Computed values

We ran HSE06 on Co at the Ga position in GaAs (charge -1, spin 3/2, about Td symmetry, nucleus: As with 1 Co at 2.42 Å and 3 Ga at 2.43 Å, 2.42 Å from the atom with the most spin, mean of 4 alike) and found that its quadrupole coupling eQVzz/h of ⁷⁵As is -81.7 MHz, its field-gradient asymmetry η is 0.00, its net spin on the atom (in its Voronoi cell) is 0.038 electrons, its net s spin on the atom (in its PAW sphere) is 0.005 electrons, its net p spin on the atom (in its PAW sphere) is 0.007 electrons and its net d spin on the atom (in its PAW sphere) is 0.002 electrons.
When the reaction OH(surface) + 1/2 Br2(g) → Br(surface) + 1/2 O2(g) + 1/2 H2(g) on OH/NH-terminated β-Si₃N₄(0001) (6.0/6.0 per nm²) after swapping 2.0 OH per nm² for Br (1.50 nm² supercell) is calculated with r²SCAN+rVV10 (remark: not checked against measurements; the starting surface has a lower form), the mean reaction energy (from zero up to this coverage) is 2.29 eV.
We ran r²SCAN+rVV10 on the band of the bend of CH bonded to two C (mixed with the C-C stretch of CH bonded to two C; the 2nd highest in wavenumber of 9 such; one mode per cell) at the reacting site after the step Si-H* + SiPh(OMe)3 → Si-SiPh(OMe)2* + MeOH on Si(100)-(2×1), with one H on each dimer atom (1.2 nm² cell) (remark: the product may have lower forms) and found that its share of the named motion in the band is 62 %.
We ran r²SCAN on an O atom (bonded to 1 In and 3 Zn; 2.91 Å from the defect) at an O vacancy (charge +2; the missing O was bonded to 4 In; nearest metals In at 1.7 Å, In at 2.5 Å, In at 2.7 Å, In at 2.7 Å and Zn at 3.5 Å) in amorphous oxide of In and Zn in the atomic ratio 1:1 (remark: not checked against measurements; a learned potential made the glass; the structure isn't a minimum in HSE06; without the cell's charged background, about 0.2 eV higher per unit of positive charge; with the core hole its sign may differ) and found that its initial-state O 1s binding-energy shift (relative to its element's mean in the defect-free film) is -0.03 eV and its initial-state O 1s binding-energy shift (relative to the same atom without the defect) is 0.27 eV.
When the short-circuited TiC(111)/Pca2_1-HfO₂(001)/TiC(111) heterostructure with each electrode terminated by its Ti plane (8 cation planes thick, rock-salt TiC strained to fit the film, abrupt single-domain model, polarization counted from cubic fluorite, at the interface that the polarization points away from) is calculated with r²SCAN+rVV10 (remark: not checked against measurements; the film became distorted at an interface), the areal density of contacts from the film's O to the electrode's Ti is 22.9 per nm², the shortest length of contacts from the film's O to the electrode's Ti is 2.08 Å, the mean length of contacts from the film's O to the electrode's Ti is 2.19 Å, the areal density of contacts from the film's Hf to the electrode's Ti is 26.7 per nm², the shortest length of contacts from the film's Hf to the electrode's Ti is 2.97 Å and the mean length of contacts from the film's Hf to the electrode's Ti is 3.46 Å.
When a gain peak (mostly the symmetric C-H stretch of CH3 bonded to Si) in the infrared difference spectrum (after less before, reacting groups only, field normal to the surface, 20 cm-1 line width) of the step SiH3CH3(g) → SiH2CH3* + H* (at two bonded surface atoms (bare Ge and bare Ge)) on otherwise H-terminated Ge(110) (1.4 nm² surface cell) is calculated with r²SCAN+rVV10 (remark: not checked against measurements; the product may have lower forms), the infrared intensity gained (per cell, as that of one line of the same height) is 1.9 km/mol.
We ran HSE06 + transition-state theory with r²SCAN prefactors on H at an interstitial site in low-density amorphous InGaZnO₄, ρ = 4.75 g cm⁻³ (sample #4, 168 atoms) (remark: a learned potential made the glass; the activation energy is too high, to judge by measurements) and found that its activation energy of the defect's diffusivity (charge +1, 100 to 400 °C) is 1.06 eV and its log10 of the diffusivity's Arrhenius prefactor in cm²/s (charge +1, 100 to 400 °C) is -1.7.
We ran HSE06 on r²SCAN+rVV10 geometries on a free-standing HfO₂ slab (parent phase: polar orthorhombic Pca21, orientation: (111), cation layers: 2) (polar axis along c, 4 O per surface replaced by 2 F each, per 45 Å² cell) (remark: not checked against measurements; it may have no barrier to the lower form; only metastable; the k-mesh can miss a band edge) and found that its ionisation energy (polarization's positive face) is 10.43 eV, its ionisation energy (polarization's negative face) is 10.87 eV, its electron affinity (polarization's positive face) is 4.25 eV, its electron affinity (polarization's negative face) is 4.69 eV and its calculated band gap (counting any surface states) is 6.18 eV.
We ran transition-state theory on r²SCAN+rVV10 on one NH3 molecule in amorphous GeO₂ network (at one cell's bottleneck, in a ring of 9 Ge and 9 O atoms, centred 2.01 Å from the nearest atom of the undisturbed glass, closest contact H to O 2.07 Å) (remark: not checked against measurements; a learned potential made the glass; a lower path may be missing; uncertain by an order of magnitude or more; a real film may be far more permeable) and found that its log10 of the permeability in mol/(m s Pa) (that cell's, dilute gas, 200 °C) is -17.7 and its log10 of the permeability in mol/(m s Pa) (that cell's, dilute gas, 400 °C) is -17.0.
We ran HSE06 on N on O's site next to Sc on Hf's site in HfZrO4 (Pc) (polar orthorhombic phase, Hf and Zr in alternate (001) planes, charge +1, spin 1/2, on the O site with 2 Hf and 1 Zr at a mean 2.11 Å, about C1 symmetry, nucleus: Hf with 7 O at 2.08 to 2.29 Å, 3.1 Å from the atom with the most spin) (remark: the isotropic part lacks core polarization) and found that its principal ¹⁷⁷Hf hyperfine value (smallest in size) is 23.1 MHz, its principal ¹⁷⁷Hf hyperfine value (middle in size) is 23.2 MHz and its principal ¹⁷⁷Hf hyperfine value (largest in size) is 30.4 MHz.
We ran transition-state theory with Eckart tunneling on ωB97M-V//ωB97X-D3(BJ) on the gas-phase reaction of (η5-C5H5)Rh(CO)2 with HBr to form RhBr(CO)₂ and C5H6 (remark: this method missed its lab check on rates; a lower saddle may exist) and found that its log10 of the reaction probability per collision (100 °C, high-pressure limit) is -18.0, its log10 of the reaction probability per collision (200 °C, high-pressure limit) is -15.2, its log10 of the reaction probability per collision (300 °C, high-pressure limit) is -13.3 and its log10 of the reaction probability per collision (400 °C, high-pressure limit) is -12.0.
We ran r²SCAN on Li migration by the vacancy mechanism in Ta2C (P-3m1) (on Ta's site, paired with a vacancy of Ta) (remark: this method missed its lab check) and found that its activation energy of diffusion at a fixed vacancy concentration is 2.65 eV.
When P at the Al position in AlSb (charge state +1, 1 unpaired electron, free-carrier scattering neglected, defect concentration 1 × 10²⁰ cm⁻³) is calculated with r²SCAN + T-matrix and Boltzmann transport (remark: this method missed its lab check on dopants that give free carriers; the defect's scattering is probably a little low; leaves out scattering by the defect's spin or reorientation), the mean phonon-defect scattering rate from the force-constant change alone (0.5 THz) is 0.18 ns⁻¹, the mean phonon-defect scattering rate from the force-constant change alone (1 THz) is 4.6 ns⁻¹, the mean phonon-defect scattering rate from the force-constant change alone (1.5 THz) is 75 ns⁻¹, the mean phonon-defect scattering rate from the force-constant change alone (2 THz) is 56 ns⁻¹ and the mean phonon-defect scattering rate from the force-constant change alone (3 THz) is 35 ns⁻¹.
We ran B3LYP-D4/C-PCM on the first saddle point for oxidation of the Si-Si bond of Si(OH)₃-SiH(SiH₃)₂, a cluster model of silicon, by the HO₂⁻ anion in water (3 further explicit waters, etchant at 1 mol/L, multistep oxidation; at this point: Si-O forms) and found that its Si-Si distance (bond to the leaving group) is 2.340 Å, its magnitude of the imaginary frequency is 102 cm-1, its Si-O distance (forming bond) is 2.402 Å and its angle between the forming bond and the bond to the leaving group is 80 degrees.
When B on Si's site near the interface of SiO2 on Si0.75Ge0.25(001) strained to Si (located in Si₀.₇₅Ge₀.₂₅, interface 1 at a distance of 3.5 Å) is calculated with TASK (remark: one site in one model; shallow levels aren't counted), the stable charge across the gap of Si0.75Ge0.25 is -1 e.
When a surface O atom (bonded to Zr, and to Zr of the adsorbate; accepting an H bond from O; 0.4 Å above the adsorbate-free surface's top heavy atom) beside the adsorbed product of the step O-Zr(C5H5)(NMe2)2* → O-ZrH(C5H5)(NMe2)* + MeN=CH2 (earlier: ZrCp(NMe2)3 binds at O-H and loses NMe2 as HNMe2) on ZrO₂(1̄11) (monoclinic, hydroxylated, bridging OH at 4.5 nm⁻²) (at a coverage of 0.75/nm²) is calculated with r²SCAN on r²SCAN+rVV10 geometries (remark: the product may have lower forms), the Bader charge of O (ground state) is -1.23 e and the Bader charge of O (with the core hole, counting its charge) is -0.76 e.